With r2SCAN, we obtain for In4Ga2Sb5P in C2 a mean interatomic distance between antimony and its 6 nearest neighbouring atoms of 3.008 Å and a mean interatomic distance between phosphorus and its 6 nearest neighbouring atoms of 2.704 Å.
Calculations on Sc6Bi3SbTe2 in C2, monoclinic with r2SCAN yield a mean interatomic distance between antimony and its 6 nearest neighbouring atoms of 2.928 Å and a mean interatomic distance between bismuth and its 6 nearest neighbouring atoms of 2.980 Å.
Calculations on Sn4Sb3AsS2Te8 in Cm, monoclinic with rev-vdW-DF2 yield a mean interatomic distance between antimony and its 6 nearest neighbouring atoms of 3.099 Å and a mean interatomic distance between arsenic and its 6 nearest neighbouring atoms of 2.990 Å.
Calculations on Bi2In2GaSbSe9 in Cm, monoclinic with HSE06+D3 yield a mean interatomic distance between antimony and its 6 nearest neighbouring atoms of 2.893 Å and a mean interatomic distance between gallium and its 6 nearest neighbouring atoms of 2.727 Å.
With HSE06+D3, we obtain for Bi4Sb2Se9 in P-1, triclinic a mean interatomic distance between antimony and its 6 nearest neighbouring atoms of 2.901 Å.
With r2SCAN, we obtain for Sc10Sb3As5Se2 in Pm a mean interatomic distance between antimony and its 6 nearest neighbouring atoms of 2.859 Å and a mean interatomic distance between arsenic and its 6 nearest neighbouring atoms of 2.763 Å.
With r2SCAN, we obtain for In3Au2Sb3P2 in C2/m, monoclinic a mean interatomic distance between antimony and its 6 nearest neighbouring atoms of 2.969 Å and a mean interatomic distance between phosphorus and its 6 nearest neighbouring atoms of 2.723 Å.